Calculated properties

| formula | system | theory | remark | result |
|---|---|---|---|---|
| In2 cluster on Ir(111) | minimum-energy surface-parallel geometry | r2SCAN+rVV10 | - | shortest In-In distance within the cluster 3.22 Å; shortest distance to a surface Ir atom 2.78 Å; net Bader charge on the cluster 1.01 e; net Hirshfeld spin moment on the cluster 0.0 μB; adhesion energy against the free cluster frozen in this shape (positive if bound) 6.01 eV |
| In_3 cluster on uncovered β-Mo₂N(001) | most stable three-dimensional or standing geometry | DFT-PBEsol | - | shortest In-In distance within the cluster 2.85 Å; shortest distance to a surface Mo atom 2.83 Å; net Bader charge on the cluster -0.08 e; net Hirshfeld spin moment on the cluster 0.0 μB; adhesion energy against the free cluster frozen in this shape (positive if bound) 5.80 eV |
| In_3 cluster supported on bare rutile TiO₂(110) | most stable three-dimensional or standing geometry | r2SCAN+rVV10 | depends on the slab's thickness | shortest In-In distance within the cluster 3.09 Å; shortest distance to a surface O atom 2.17 Å; net Bader charge on the cluster 2.14 e; net Hirshfeld spin moment on the cluster 0.0 μB; adhesion energy against the free cluster frozen in this shape (positive if bound) 3.75 eV |